Simulation summary

Compound & Case & Functional & Remark & Result \\
\hline
Si•(Si₂Ge) dangling bond near the HfO$_2$/SiO$_2$/Si$_{0.75}$Ge$_{0.25}$(001) interface with the Si$_{0.75}$Ge$_{0.25}$ held to the Si in-plane lattice & 0.4 Å into the Si0.75Ge0.25 from interface 1, the upper (001) face of Si0.75Ge0.25 against SiO2, total charge 0, reaction: Si-H + HF → Si-F + H2 & r2SCAN meta-GGA & one path at one site in one model; not checked against measurements & energy of the initial state with respect to a lone neutral passivated site and a free HF molecule -1.00 eV; saddle-point energy measured from the neutral passivated site and a gas-phase HF molecule at infinite separation 1.22 eV; final-state energy relative to the isolated neutral passivated site and gas-phase HF -1.26 eV; energy of the separated products relative to the separated reactants -0.99 eV \\
silicon dangling-bond defect with one germanium, one oxygen and one silicon neighbor close to the interface of SiO$_2$ on Si$_{0.5}$Ge$_{0.5}$(001) strained to the silicon lattice constant & 0.7 Å into the Si0.5Ge0.5 from interface 2, total charge 0, reaction: Si-H + HF → Si-F + H2 & HISS & one path at one site in one model; not checked against measurements & energy of the initial state with respect to a lone neutral passivated site and a free HF molecule 0.20 eV; saddle-point energy measured from the neutral passivated site and a gas-phase HF molecule at infinite separation 1.62 eV; energy of the separated products relative to the separated reactants -0.89 eV \\